Task: estimate the RPBE//rev-vdW-DF2 result for the reaction H2O* → OH* + H* on Mo(110) precovered with 10.7 F per nm² (1.12 nm² cell) (remark: the layer has a lower arrangement that the search missed; the barrier may be too high, as the path starts above the reactants' lowest state; any barrier to entering the layer is left out).
Answer: ETS relative to the gas-phase reactant 0.60 eV